Relaxed structures from a DFT study of F on O's site next to Si on Hf's site in HfSiO4 (I41/amd)

They can include metastable forms and reference structures, such as a clean host or a free molecule. Learned potentials proposed many of the starting structures, and made any amorphous part.

A periodic cell (FHf29O119Si31, charge +1), relaxed in HSE06:
180
Lattice="9.8859 3.2953 8.9375 3.2953 -9.8859 -8.9375 -3.2953 9.8859 -8.9375" pbc="T T T"
O -0.015 1.239 -15.957
Si -0.008 0.023 -14.892
O 1.203 -3.28 -14.474
O 1.196 0.053 -13.805
Hf 3.285 0.015 -13.397
Si -0.022 3.517 -13.394
O 3.287 -2.074 -12.992
O 3.277 2.123 -12.986
O -0.113 4.874 -12.402
O 0.004 2.324 -12.301
Si 3.292 -3.296 -11.934
Hf -0.001 0.068 -11.921
Si 3.282 3.329 -11.903
O -1.908 6.59 -11.624
O 2.085 0.036 -11.509
O 4.517 0.012 -11.503
O 2.08 -3.294 -10.854
O 4.509 -3.299 -10.86
O 4.505 3.305 -10.839
O 2.077 3.359 -10.822
Si 3.3 -6.611 -10.436
Si 3.299 0.014 -10.434
Hf 6.591 3.297 -10.429
Hf 0 3.365 -10.351
O 6.611 -1.215 -10.022
O 0.005 1.231 -10.033
O 6.617 1.203 -10.024
O 0.026 5.292 -9.832
O 3.292 -7.817 -9.355
O 3.298 -5.391 -9.375
O 3.294 -1.206 -9.373
O 3.305 1.218 -9.352
O 3.321 5.37 -9.328
Hf 3.297 -3.3 -9.002
Si 0.002 0.021 -8.948
Si 6.617 -0.005 -8.939
Hf 3.3 3.282 -8.922
Si 0.028 6.589 -8.915
O 5.388 -3.301 -8.555
O 1.213 -3.292 -8.529
O 1.235 3.226 -8.479
O 5.384 3.282 -8.523
O 7.807 3.291 -8.525
O 5.378 -6.613 -7.858
O 1.215 0.008 -7.867
O 5.399 0.007 -7.861
O 7.835 -0.007 -7.875
O -1.187 6.589 -7.808
O 1.239 6.591 -7.808
Hf 3.297 -6.597 -7.459
Si 6.596 -3.295 -7.481
Hf 3.3 -0.006 -7.459
Si 0.01 3.274 -7.424
Si 6.596 3.289 -7.447
Hf 3.288 6.58 -7.399
O 3.34 -4.512 -7.104
O 3.346 -2.087 -7.103
O 3.322 2.044 -7.014
O 9.878 2.099 -7.031
O 3.304 4.478 -7.007
O 6.576 -4.491 -6.379
O 6.578 -2.094 -6.384
O 6.599 2.077 -6.366
O 0.015 4.489 -6.354
O 6.589 4.501 -6.368
O -0.01 8.694 -6.353
O 0.003 2.067 -6.341
Si 3.348 -3.3 -6.072
Hf 6.578 -6.589 -5.951
Hf 6.589 0.005 -5.961
Hf 0.002 6.592 -5.958
Hf 6.591 6.583 -5.966
Si 3.305 3.256 -5.942
O 2.079 -0.126 -5.55
O 4.498 -6.448 -5.522
O 4.502 -0.142 -5.525
O 8.659 -0.001 -5.54
O 2.09 6.576 -5.514
O 4.513 6.578 -5.532
O 8.668 6.707 -5.548
O 2.029 -3.298 -5.059
O 8.67 -3.277 -4.902
O 2.098 3.226 -4.86
O 4.51 3.237 -4.858
O 8.673 3.338 -4.868
O 2.064 9.891 -4.868
O 4.397 -3.298 -4.823
Hf 6.633 -3.291 -4.541
Si 3.276 -0.226 -4.459
Si 9.873 0.028 -4.466
Hf 0.006 3.282 -4.467
Hf 6.592 3.29 -4.458
Si 3.305 6.56 -4.447
O 0.004 1.187 -4.054
O 6.568 1.185 -4.059
O -0.001 5.369 -4.057
O 6.601 5.384 -4.059
O 6.599 7.816 -4.067
O 6.562 -5.323 -4.028
O 6.555 -1.258 -4.035
Si 2.857 -3.297 -3.589
O 3.183 -1.583 -3.466
O 9.881 -5.371 -3.393
O 9.874 -1.191 -3.39
O 3.298 0.965 -3.362
O 9.876 1.252 -3.396
O 3.309 5.334 -3.384
O 3.313 7.784 -3.381
Hf 9.905 -3.283 -2.98
Si 6.566 -0.023 -2.975
Hf 3.299 3.219 -2.976
Si 6.604 6.6 -2.984
Hf 3.298 9.879 -2.955
O 7.777 -3.294 -2.592
O 11.971 -3.309 -2.573
O 1.218 3.259 -2.572
O 5.381 3.271 -2.565
O 7.804 3.312 -2.568
O 5.498 9.883 -2.589
F 5.394 -3.299 -2.426
O 5.361 -0.058 -1.89
O 1.212 -0.039 -1.899
O 7.788 0.002 -1.915
O 5.39 6.592 -1.91
O 7.813 6.617 -1.903
Hf 9.871 0.025 -1.507
Si 6.593 3.298 -1.487
Hf 3.309 6.565 -1.502
Si 6.745 9.886 -1.541
Si 6.681 -3.297 -1.423
Hf 3.282 -0.074 -1.412
O 9.877 -4.501 -1.083
O 9.876 -2.08 -1.084
O 3.298 2.061 -1.09
O 9.889 2.106 -1.092
O 3.295 4.481 -1.083
O 3.314 -2 -0.895
O 6.71 8.678 -0.463
O 6.704 11.092 -0.455
O 6.614 -2.077 -0.398
O 6.595 2.085 -0.413
O 6.587 4.513 -0.417
Si 9.884 -3.291 -0.001
Hf 0.003 -0.007 -0.006
Hf 6.577 0.013 0.003
Si 3.296 3.271 -0.004
Hf 6.61 6.596 -0.014
O 8.662 0.01 0.38
O 8.674 6.53 0.449
O 4.522 6.592 0.401
O 2.067 0.063 0.451
O 4.512 0.064 0.459
O 8.672 -3.303 1.077
O 11.099 -3.294 1.072
O 4.502 3.29 1.081
O 8.674 3.313 1.068
Si 3.287 0.022 1.516
Si 9.866 -0.001 1.457
Hf 6.588 3.305 1.49
Hf 6.633 9.894 1.482
O 6.582 -1.212 1.912
O 6.589 1.22 1.914
O 6.583 5.382 1.905
O 6.595 7.813 1.884
O 9.829 -1.212 2.538
O 9.83 1.205 2.543
O 3.28 1.231 2.6
Si 6.547 0.003 2.977
Hf 9.88 3.291 2.975
Si 6.601 6.603 2.964
O 5.363 3.315 3.403
O 7.795 3.291 3.392
O 7.758 -0.007 4.067
O 7.796 6.601 4.057
Hf 9.768 -0.006 4.397
Si 6.584 3.298 4.471
O 9.886 2.055 4.874
O 6.595 2.08 5.546
Si 9.888 3.27 5.958
O 8.673 3.281 7.032

A periodic cell (FHf29O119Si31, net moment 1 μB), relaxed in HSE06:
180
Lattice="9.8859 3.2953 8.9375 3.2953 -9.8859 -8.9375 -3.2953 9.8859 -8.9375" pbc="T T T"
O -0.009 1.212 -15.965
O 1.209 -3.296 -14.474
O 1.209 -0.019 -13.825
Hf 3.278 0.001 -13.401
Si -0.013 3.303 -13.389
O 3.299 -2.083 -12.99
O 3.289 2.095 -12.992
O 0.011 2.035 -12.378
O -0.068 4.469 -12.299
Si 3.297 -3.297 -11.918
Hf -0.006 0.016 -11.909
Si 3.293 3.307 -11.916
O -2.082 6.713 -11.56
O 2.084 -0.008 -11.503
O 4.506 -0.001 -11.499
O 2.082 -3.3 -10.842
O 4.507 -3.298 -10.837
O 2.097 3.299 -10.828
O 4.514 3.299 -10.848
Hf -0.003 3.374 -10.463
Si 3.301 -6.588 -10.42
Si 3.291 -0.008 -10.427
Hf 6.583 3.296 -10.424
O 6.589 -1.213 -10.014
O -0.005 1.218 -10.033
O 6.589 1.207 -10.015
O -0.012 5.262 -9.806
O 3.294 -1.22 -9.351
O 3.29 -7.8 -9.346
O 3.299 -5.376 -9.343
O 3.306 1.199 -9.347
O 3.334 5.366 -9.332
Hf 3.293 -3.3 -8.936
Si -0.008 0.02 -8.95
Si 6.595 -0.003 -8.932
Hf 3.283 3.271 -8.932
Si 0 6.588 -8.947
O 1.209 -3.295 -8.534
O 5.384 -3.299 -8.513
O 1.244 3.236 -8.491
O 5.375 3.283 -8.525
O 7.797 3.293 -8.521
O 5.376 -6.587 -7.858
O 1.205 0.005 -7.869
O 7.818 0.007 -7.872
O 1.224 6.637 -7.852
O 5.385 -0.011 -7.85
O -1.205 6.627 -7.828
Si 6.625 -3.296 -7.473
Hf 3.288 -0.012 -7.455
Si 0.006 3.287 -7.458
Hf 3.294 -6.591 -7.429
Si 6.584 3.285 -7.447
Hf 3.283 6.583 -7.415
O 3.269 -4.505 -7.013
O 3.278 -2.087 -7.04
O 3.324 2.061 -7.021
O 9.879 2.084 -7.039
O 3.298 4.497 -7.019
O 6.66 -4.512 -6.4
O 6.675 -2.078 -6.404
O 0.001 2.086 -6.357
O 6.583 2.072 -6.37
O 0.013 4.507 -6.381
O 6.582 4.499 -6.372
O 0 8.687 -6.357
Hf 6.577 -6.593 -5.956
Si 3.386 -3.288 -5.952
Hf 6.594 -0.006 -5.958
Si 3.304 3.278 -5.953
Si 9.878 3.29 -5.955
Hf -0.001 6.595 -5.971
Hf 6.602 6.578 -5.964
O 2.064 0.005 -5.562
O 8.67 6.578 -5.559
O 4.499 -6.571 -5.546
O 4.496 -0.067 -5.519
O 8.67 -0.002 -5.543
O 2.087 6.582 -5.536
O 4.512 6.597 -5.535
O 4.65 -3.254 -4.992
O 8.704 -3.288 -4.894
O 2.093 3.267 -4.874
O 4.51 3.277 -4.871
O 8.661 3.274 -4.888
O 2.071 9.891 -4.873
O 2.154 -3.214 -4.828
Hf 6.634 -3.302 -4.549
Si 3.259 -0.022 -4.48
Si 9.88 0.002 -4.465
Hf 0.012 3.3 -4.475
Hf 6.592 3.287 -4.464
Si 3.298 6.583 -4.46
O -0.006 1.214 -4.053
O 6.573 1.189 -4.056
O 0.005 5.375 -4.055
O 6.587 5.384 -4.067
O 6.611 7.824 -4.055
O 6.581 -5.353 -4.045
O 6.584 -1.248 -4.042
O 9.889 -5.377 -3.395
O 3.117 -1.276 -3.412
O 9.881 -1.214 -3.392
O 3.301 1.154 -3.378
O 9.877 1.209 -3.385
O 3.296 5.365 -3.39
O 3.292 7.802 -3.391
Si 2.79 -2.959 -3.213
Hf 9.914 -3.294 -2.988
Si 6.574 -0.023 -2.978
Hf 3.296 3.272 -2.974
Si 6.592 6.596 -2.989
Hf 3.275 9.884 -2.966
O 7.818 -3.304 -2.582
O 11.975 -3.291 -2.561
O 1.217 3.291 -2.56
O 5.372 3.284 -2.565
O 7.791 3.288 -2.571
O 5.397 9.881 -2.582
F 5.448 -3.304 -2.432
O 1.196 0.002 -1.895
O 5.354 -0.049 -1.908
O 7.787 -0.004 -1.901
O 5.37 6.601 -1.928
O 7.784 6.562 -1.897
Hf 9.881 0.01 -1.498
Si 6.585 3.289 -1.49
Hf 3.3 6.582 -1.495
Si 6.596 9.912 -1.494
Si 6.714 -3.303 -1.428
Hf 3.275 -0.032 -1.442
O 9.881 -4.505 -1.075
O 9.879 -2.082 -1.078
O 3.289 2.075 -1.075
O 9.876 2.082 -1.068
O 3.296 4.499 -1.077
O 3.236 -2.041 -1.015
O 6.645 8.684 -0.453
O 6.632 -2.079 -0.403
O 6.586 2.074 -0.417
O 6.573 4.499 -0.413
O 6.597 11.113 -0.423
Hf 13.172 -6.578 0.008
Si 9.885 -3.292 0.001
Hf 6.584 0.007 0.004
Si 3.292 3.288 0.001
Hf 6.618 6.584 -0.02
O 2.071 0.036 0.435
O 4.505 0.017 0.43
O 8.666 -0.001 0.416
O 8.659 6.529 0.439
O 4.524 6.59 0.376
O 8.674 -3.29 1.082
O 11.097 -3.293 1.075
O 4.505 3.278 1.075
O 8.668 3.303 1.074
Si 3.289 0.009 1.504
Si 9.887 0.003 1.476
Hf 6.581 3.302 1.489
Hf 6.615 9.891 1.492
O 6.58 -1.211 1.908
O 6.583 1.216 1.906
O 6.588 5.375 1.901
O 6.604 7.807 1.884
O 9.9 -1.2 2.57
O 3.29 1.221 2.579
O 9.881 1.209 2.564
Si 6.56 0.003 2.976
Hf 9.869 3.315 2.967
Si 6.616 6.597 2.962
O 5.369 3.296 3.398
O 7.795 3.292 3.392
O 7.82 6.597 4.048
O 7.781 -0.001 4.05
Hf 9.808 0.004 4.42
Si 6.583 3.294 4.47
O 9.873 2.084 4.874
O 6.591 2.078 5.544
Si 9.874 3.297 5.959
O 8.662 3.295 7.033

A periodic cell (FHf29O119Si31, charge -1), relaxed in HSE06:
180
Lattice="9.8859 3.2953 8.9375 3.2953 -9.8859 -8.9375 -3.2953 9.8859 -8.9375" pbc="T T T"
O -0.014 1.205 -15.959
O 1.208 -3.3 -14.468
O 1.218 -0.055 -13.834
Hf 3.284 0.001 -13.407
Si -0.006 3.23 -13.402
O 3.303 -2.082 -12.991
O 3.287 2.095 -12.988
O 0.018 1.947 -12.424
O -0.054 4.354 -12.287
Si 3.298 -3.295 -11.916
Si 3.292 3.308 -11.915
O -2.145 6.728 -11.581
O 2.087 -0.014 -11.504
O 4.506 0.004 -11.505
O 4.516 3.304 -10.851
O 2.081 -3.297 -10.844
O 4.51 -3.296 -10.838
O 2.101 3.292 -10.821
Hf 0 3.377 -10.459
Si 3.305 -6.587 -10.423
Si 3.295 -0.006 -10.43
Hf 6.585 3.294 -10.423
O 6.577 -1.212 -10.01
O -0.003 1.216 -10.038
O 6.575 1.212 -10.011
O -0.006 5.25 -9.762
O 3.303 -5.373 -9.352
O 3.298 -1.219 -9.359
O 3.285 -7.795 -9.343
O 3.31 1.201 -9.348
O 3.348 5.366 -9.329
Si -0.007 0.022 -8.952
Hf 3.293 -9.875 -8.928
Hf 3.292 -3.297 -8.932
Si 6.59 -0.001 -8.933
Hf 3.285 3.272 -8.929
Si 0.005 6.592 -8.922
O 1.204 -3.294 -8.538
O 5.387 -3.299 -8.512
O 1.25 3.228 -8.479
O 5.377 3.289 -8.524
O 7.799 3.29 -8.521
O 5.382 -6.584 -7.862
O 1.207 0.008 -7.875
O 7.812 0.012 -7.874
O 5.381 -0.012 -7.848
O -1.207 6.606 -7.808
O 1.232 6.613 -7.826
Si 6.629 -3.296 -7.473
Si 0.007 3.287 -7.454
Hf 3.297 -6.589 -7.435
Hf 3.286 -0.012 -7.449
Si 6.586 3.287 -7.446
Hf 3.286 6.587 -7.411
O 3.271 -2.084 -7.063
O 3.256 -4.508 -7.037
O 3.334 2.071 -7.02
O 9.884 2.076 -7.046
O 3.303 4.504 -7.023
O 6.69 -4.519 -6.411
O 6.698 -2.074 -6.412
O 0.002 2.087 -6.353
O 6.576 2.072 -6.372
O 0.012 4.505 -6.375
O 6.59 4.501 -6.373
O 0.01 8.687 -6.368
Hf 6.581 -6.594 -5.96
Si 3.352 -3.288 -5.963
Hf 6.585 -0.008 -5.959
Si 3.309 3.29 -5.953
Si 9.882 3.276 -5.957
Hf -0.001 6.594 -5.966
Hf 6.608 6.587 -5.962
O 4.504 -6.594 -5.559
O 2.065 0.038 -5.575
O 8.675 6.556 -5.568
O 4.489 -0.057 -5.523
O 8.666 -0.006 -5.544
O 2.091 6.587 -5.528
O 4.515 6.598 -5.535
O 4.684 -3.272 -5.099
O 8.702 -3.291 -4.892
O 2.113 -3.207 -4.893
O 8.66 3.238 -4.897
O 2.093 3.293 -4.882
O 4.519 3.306 -4.879
O 2.079 9.894 -4.88
Hf 6.617 -3.304 -4.556
Si 3.251 0.017 -4.47
Si 9.877 -0.01 -4.467
Hf 0.017 3.302 -4.477
Hf 6.596 3.287 -4.466
Si 3.303 6.591 -4.457
O 6.571 1.187 -4.058
O 0.004 5.378 -4.053
O 6.598 5.381 -4.065
O 6.614 7.817 -4.059
O 6.582 -5.356 -4.048
O 6.581 -1.249 -4.044
O -0.003 1.225 -4.048
O 9.89 -5.377 -3.397
O 3.078 -1.166 -3.373
O 9.883 -1.224 -3.394
O 3.315 1.238 -3.415
O 9.874 1.191 -3.382
O 3.302 5.378 -3.386
O 3.293 7.808 -3.39
Si 2.913 -3.048 -3.134
Hf 9.923 -3.297 -2.992
Si 6.572 -0.024 -2.979
Hf 3.301 3.287 -2.973
Hf 9.885 3.28 -2.971
Si 6.598 6.596 -2.989
Hf 3.283 9.888 -2.976
O 7.858 -3.302 -2.568
O 11.981 -3.291 -2.564
O 1.22 3.299 -2.561
O 5.379 3.293 -2.566
O 7.795 3.28 -2.571
O 5.352 9.879 -2.561
F 5.512 -3.318 -2.451
O 1.179 0.03 -1.881
O 5.358 -0.037 -1.905
O 7.788 -0.01 -1.906
O 5.373 6.604 -1.931
O 7.785 6.556 -1.89
Hf 3.267 -0.037 -1.465
Hf 9.88 0.002 -1.492
Si 6.59 3.292 -1.491
Hf 3.302 6.589 -1.493
Si 6.578 9.916 -1.503
Si 6.749 -3.304 -1.422
O 9.894 -4.509 -1.072
O 9.891 -2.084 -1.075
O 3.292 2.083 -1.084
O 9.874 2.076 -1.062
O 3.303 4.508 -1.07
O 3.257 -1.964 -0.869
O 6.636 -2.08 -0.4
O 6.596 2.078 -0.418
O 6.575 4.501 -0.414
O 6.634 8.688 -0.448
O 6.588 11.112 -0.417
Si 9.892 -3.295 0.002
Hf 6.578 0.011 0.004
Si 3.298 3.287 -0.003
Hf 6.619 6.59 -0.02
O 8.665 -0.005 0.412
O 2.065 0.075 0.447
O 4.521 0.062 0.444
O 8.655 6.521 0.45
O 4.526 6.595 0.371
O 8.679 -3.293 1.079
O 11.102 -3.293 1.075
O 4.51 3.27 1.073
O 8.668 3.311 1.071
Si 3.295 0.017 1.497
Si 9.884 0.004 1.479
Hf 6.585 3.302 1.488
Hf 6.612 9.888 1.485
O 6.586 -1.208 1.909
O 6.603 1.22 1.908
O 6.581 5.375 1.901
O 6.6 7.805 1.887
O 9.896 -1.204 2.562
O 3.292 1.22 2.589
O 9.87 1.22 2.552
Si 6.582 0.006 2.98
Hf 9.874 3.313 2.968
Si 6.61 6.594 2.963
O 5.371 3.292 3.398
O 7.794 3.305 3.388
O 7.82 6.595 4.044
O 7.797 0.001 4.053
Hf 9.864 0.017 4.438
Si 6.585 3.295 4.468
O 9.855 2.106 4.864
O 6.59 2.082 5.543
Si 9.871 3.305 5.96
O 8.654 3.296 7.031

A periodic cell (FHf29O119Si31, charge +1), relaxed in DD-r2SCAN (26.9% exact exchange):
180
Lattice="9.8282 3.2761 8.9057 3.2761 -9.8282 -8.9057 -3.2761 9.8282 -8.9057" pbc="T T T"
O -0.017 1.234 -15.898
O 1.195 -3.26 -14.42
O 1.189 0.053 -13.761
Hf 3.265 0.015 -13.35
Si -0.023 3.494 -13.345
O 3.266 -2.059 -12.943
O 3.256 2.108 -12.937
O -0.11 4.846 -12.36
O 0.001 2.303 -12.263
Si 3.271 -3.276 -11.892
Hf -0.003 0.072 -11.88
Si 3.261 3.308 -11.862
O -1.893 6.552 -11.575
O 2.069 0.036 -11.465
O 4.491 0.012 -11.459
O 2.064 -3.274 -10.82
O 4.482 -3.279 -10.826
O 2.06 3.338 -10.789
O 4.478 3.286 -10.805
Si 3.277 -6.572 -10.4
Si 3.278 0.014 -10.398
Hf 6.55 3.278 -10.393
Hf -0.002 3.343 -10.317
O 6.571 -1.209 -9.983
O 0.003 1.226 -9.993
O 6.578 1.199 -9.985
O 0.025 5.263 -9.8
O 3.269 -7.772 -9.327
O 3.276 -5.357 -9.346
O 3.273 -1.201 -9.344
O 3.283 1.213 -9.323
O 3.292 5.338 -9.303
Hf 3.276 -3.28 -8.969
Si 0 0.021 -8.917
Si 6.576 -0.005 -8.908
Hf 3.277 3.264 -8.892
Si 0.025 6.551 -8.885
O 1.206 -3.272 -8.495
O 5.352 -3.281 -8.521
O 5.348 3.264 -8.49
O 7.761 3.273 -8.492
O 1.227 3.209 -8.447
O 7.788 -0.007 -7.852
O 5.342 -6.574 -7.835
O 1.207 0.009 -7.842
O 5.363 0.007 -7.839
O -1.184 6.551 -7.787
O 1.23 6.553 -7.786
Si 6.554 -3.275 -7.454
Hf 3.275 -6.558 -7.434
Hf 3.279 -0.005 -7.433
Si 0.006 3.256 -7.399
Si 6.555 3.271 -7.422
Hf 3.266 6.542 -7.375
O 3.316 -4.486 -7.072
O 3.323 -2.073 -7.072
O 3.3 2.032 -6.987
O 9.818 2.086 -7.003
O 3.282 4.455 -6.98
O 6.533 -4.467 -6.361
O 6.535 -2.079 -6.365
O 6.547 4.477 -6.351
O -0.001 2.055 -6.324
O 6.558 2.065 -6.349
O 0.012 4.466 -6.337
O -0.012 8.641 -6.336
Si 3.326 -3.28 -6.047
Hf 6.538 -6.55 -5.931
Hf 6.548 0.005 -5.941
Si 3.282 3.238 -5.923
Si 9.818 3.3 -5.935
Hf 6.55 6.545 -5.946
Hf -0.001 6.554 -5.938
O 4.471 -6.411 -5.498
O 2.064 -0.125 -5.525
O 4.475 -0.14 -5.501
O 8.605 0 -5.517
O 2.074 6.538 -5.492
O 4.487 6.541 -5.509
O 8.614 6.669 -5.523
O 2.019 -3.278 -5.034
O 8.613 -3.257 -4.888
O 8.618 3.32 -4.856
O 2.049 9.833 -4.856
O 4.375 -3.278 -4.809
O 2.08 3.209 -4.849
O 4.483 3.219 -4.847
Hf 6.585 -3.271 -4.523
Si 9.814 0.03 -4.451
Hf 0.002 3.264 -4.452
Si 3.256 -0.221 -4.442
Hf 6.551 3.272 -4.443
Si 3.284 6.522 -4.432
O 6.52 -5.291 -4.01
O 6.514 -1.25 -4.017
O 0.001 1.182 -4.037
O 6.529 1.182 -4.042
O -0.004 5.337 -4.039
O 6.56 5.353 -4.042
O 6.56 7.774 -4.048
Si 2.841 -3.277 -3.569
O 3.168 -1.572 -3.455
O 9.82 -5.337 -3.386
O 9.814 -1.184 -3.383
O 3.276 0.969 -3.356
O 9.816 1.249 -3.389
O 3.287 5.301 -3.378
O 3.292 7.74 -3.374
Hf 9.841 -3.263 -2.971
Si 6.526 -0.02 -2.966
Hf 3.277 3.198 -2.968
Si 6.563 6.562 -2.975
Hf 3.28 9.821 -2.946
O 7.725 -3.274 -2.581
O 11.895 -3.288 -2.56
O 1.209 3.241 -2.56
O 5.345 3.253 -2.553
O 7.758 3.295 -2.556
O 5.463 9.826 -2.578
F 5.353 -3.279 -2.425
O 5.325 -0.054 -1.89
O 1.205 -0.037 -1.899
O 7.742 0.004 -1.912
O 5.354 6.554 -1.908
O 7.767 6.579 -1.902
Hf 9.812 0.026 -1.503
Si 6.552 3.28 -1.483
Hf 3.286 6.526 -1.497
Si 6.705 9.829 -1.537
Si 6.63 -3.277 -1.423
Hf 3.261 -0.069 -1.41
O 9.815 -4.475 -1.076
O 9.814 -2.064 -1.077
O 3.276 2.048 -1.082
O 9.83 2.093 -1.084
O 3.272 4.458 -1.076
O 3.293 -1.989 -0.894
O 6.669 8.627 -0.466
O 6.662 11.03 -0.459
O 6.565 -2.062 -0.405
O 6.553 2.072 -0.417
O 6.546 4.489 -0.42
Si 9.822 -3.27 -0.003
Hf 6.536 0.013 0.002
Si 3.274 3.253 -0.005
Hf 6.568 6.559 -0.014
O 8.608 0.011 0.383
O 8.619 6.495 0.449
O 4.494 6.554 0.404
O 2.051 0.062 0.451
O 4.485 0.063 0.459
O 8.615 -3.282 1.067
O 11.032 -3.273 1.063
O 4.475 3.271 1.072
O 8.62 3.294 1.06
Si 3.265 0.022 1.509
Si 9.807 0 1.452
Hf 6.548 3.286 1.484
Hf 6.591 9.837 1.475
O 6.542 -1.206 1.907
O 6.548 1.215 1.909
O 6.541 5.35 1.901
O 6.553 7.769 1.881
O 9.772 -1.206 2.525
O 9.773 1.2 2.53
O 3.259 1.225 2.585
Si 6.508 0.003 2.965
Hf 9.82 3.273 2.964
Si 6.558 6.566 2.954
O 5.328 3.296 3.394
O 7.75 3.271 3.383
O 7.713 -0.007 4.047
O 7.749 6.564 4.038
Hf 9.712 -0.005 4.38
Si 6.544 3.279 4.455
O 9.829 2.041 4.861
O 6.554 2.067 5.521
Si 9.828 3.252 5.935
O 8.619 3.262 7.002
Hf 9.829 3.27 8.899

A periodic cell (FHf29O119Si31, net moment 1 μB), relaxed in DD-r2SCAN (26.9% exact exchange):
180
Lattice="9.8282 3.2761 8.9057 3.2761 -9.8282 -8.9057 -3.2761 9.8282 -8.9057" pbc="T T T"
O -0.01 1.209 -15.904
O 1.204 -3.273 -14.417
O 1.204 -0.015 -13.779
Hf 3.26 0.004 -13.353
Si -0.013 3.293 -13.342
O 3.28 -2.066 -12.94
O 3.27 2.084 -12.941
O 0.012 2.032 -12.336
O -0.073 4.455 -12.26
Si 3.278 -3.276 -11.876
Hf -0.005 0.021 -11.868
Si 3.273 3.29 -11.873
O 2.071 -0.004 -11.458
O 4.483 0.001 -11.454
O -2.059 6.672 -11.514
O 2.069 -3.278 -10.808
O 4.484 -3.277 -10.802
O 2.083 3.282 -10.794
O 4.49 3.282 -10.813
Si 3.282 -6.548 -10.384
Si 3.273 -0.005 -10.39
Hf 6.546 3.279 -10.387
Hf -0.003 3.357 -10.425
O 6.552 -1.205 -9.975
O -0.004 1.218 -9.994
O 6.552 1.203 -9.975
O -0.008 5.237 -9.769
O 3.271 -7.755 -9.318
O 3.281 -5.342 -9.316
O 3.276 -1.212 -9.323
O 3.288 1.196 -9.318
O 3.309 5.336 -9.305
Hf 3.274 -3.279 -8.906
Si -0.007 0.025 -8.918
Si 6.558 -0.001 -8.901
Hf 3.264 3.255 -8.901
Si 0.002 6.555 -8.912
O 1.203 -3.274 -8.502
O 5.35 -3.277 -8.477
O 1.238 3.219 -8.458
O 5.343 3.267 -8.491
O 7.754 3.276 -8.488
O 5.344 -6.546 -7.834
O 1.201 0.009 -7.845
O 5.352 -0.009 -7.826
O 7.775 0.009 -7.849
O -1.199 6.589 -7.802
O 1.22 6.598 -7.823
Hf 3.275 -6.551 -7.404
Si 6.586 -3.274 -7.445
Hf 3.269 -0.009 -7.428
Si 0.007 3.271 -7.431
Si 6.546 3.268 -7.421
Hf 3.264 6.547 -7.39
O 3.247 -4.479 -6.988
O 3.255 -2.072 -7.012
O 3.305 2.049 -6.992
O 9.822 2.072 -7.01
O 3.281 4.474 -6.991
O 6.621 -4.485 -6.38
O 6.637 -2.062 -6.384
O 6.545 2.061 -6.352
O 0.014 4.484 -6.361
O 6.544 4.477 -6.354
O 0.001 2.075 -6.338
O 0.001 8.637 -6.339
Hf 6.539 -6.551 -5.934
Si 3.363 -3.269 -5.935
Hf 6.555 -0.004 -5.937
Si 3.285 3.261 -5.932
Si 9.821 3.274 -5.934
Hf 6.563 6.542 -5.943
Hf -0.001 6.559 -5.948
O 4.475 -6.525 -5.522
O 4.472 -0.068 -5.495
O 2.052 0.005 -5.538
O 8.618 0.001 -5.519
O 2.074 6.546 -5.511
O 8.618 6.544 -5.536
O 4.488 6.561 -5.511
O 4.621 -3.233 -4.981
O 8.652 -3.266 -4.879
O 2.08 3.25 -4.861
O 4.486 3.259 -4.858
O 8.609 3.259 -4.874
O 2.058 9.835 -4.859
O 2.14 -3.199 -4.816
Hf 6.594 -3.28 -4.528
Si 3.241 -0.025 -4.462
Hf 0.012 3.282 -4.46
Si 9.823 0.006 -4.449
Hf 6.554 3.27 -4.448
Si 3.28 6.546 -4.443
O 6.543 -5.318 -4.025
O 6.546 -1.239 -4.023
O -0.005 1.209 -4.035
O 6.535 1.186 -4.038
O 0.006 5.344 -4.037
O 6.549 5.353 -4.049
O 6.574 7.782 -4.036
O 9.831 -5.342 -3.387
O 3.098 -1.276 -3.405
O 9.823 -1.205 -3.384
O 3.282 1.148 -3.37
O 9.82 1.208 -3.377
O 3.278 5.334 -3.382
O 3.274 7.76 -3.383
Si 2.774 -2.949 -3.214
Hf 9.855 -3.272 -2.977
Si 6.536 -0.019 -2.967
Hf 3.277 3.254 -2.964
Si 6.555 6.559 -2.978
Hf 3.259 9.828 -2.956
O 7.773 -3.282 -2.569
O 5.34 3.267 -2.552
O 7.748 3.272 -2.558
O 5.368 9.826 -2.57
O 11.904 -3.27 -2.549
O 1.212 3.272 -2.548
F 5.417 -3.281 -2.433
O 1.192 0.004 -1.893
O 5.321 -0.045 -1.906
O 7.743 -0.001 -1.898
O 7.741 6.524 -1.893
O 5.338 6.565 -1.925
Hf 9.823 0.013 -1.493
Si 6.547 3.273 -1.485
Hf 3.281 6.545 -1.489
Si 6.564 9.855 -1.491
Si 6.668 -3.281 -1.426
Hf 3.257 -0.028 -1.436
O 9.823 -4.478 -1.068
O 9.821 -2.065 -1.071
O 3.271 2.065 -1.068
O 9.819 2.073 -1.061
O 3.276 4.478 -1.068
O 3.225 -2.016 -0.993
O 6.608 8.633 -0.455
O 6.587 -2.063 -0.408
O 6.549 2.064 -0.42
O 6.535 4.477 -0.416
O 6.562 11.051 -0.426
Hf 13.097 -6.539 0.007
Si 9.827 -3.27 0
Hf 6.545 0.01 0.004
Si 3.274 3.271 0.001
Hf 6.579 6.549 -0.02
O 2.057 0.042 0.439
O 4.482 0.026 0.434
O 8.614 0.001 0.418
O 8.608 6.495 0.44
O 4.499 6.554 0.38
O 8.621 -3.268 1.072
O 11.034 -3.271 1.066
O 4.481 3.261 1.068
O 8.616 3.287 1.066
Si 3.271 0.013 1.499
Si 9.83 0.005 1.47
Hf 6.543 3.285 1.484
Hf 6.577 9.835 1.486
O 6.542 -1.203 1.904
O 6.546 1.213 1.903
O 6.549 5.345 1.899
O 6.565 7.765 1.882
O 9.843 -1.193 2.556
O 3.271 1.218 2.568
O 9.826 1.206 2.55
Si 6.523 0.005 2.965
Hf 9.813 3.297 2.956
Si 6.577 6.561 2.952
O 5.337 3.28 3.39
O 7.752 3.274 3.384
O 7.738 0 4.032
O 7.776 6.561 4.03
Hf 9.752 0.005 4.404
Si 6.546 3.276 4.454
O 9.82 2.071 4.861
O 6.554 2.066 5.521
Si 9.818 3.279 5.937
O 8.611 3.277 7.004
